CuZnP [C2] by r²SCAN => 3d-projected local density of states at the Fermi level per eV per copper atom 0.007, 3d-projected local density of states at the Fermi level per eV per zinc atom 0.001, 3p-projected local density of states at the Fermi level per eV per phosphorus atom 0.020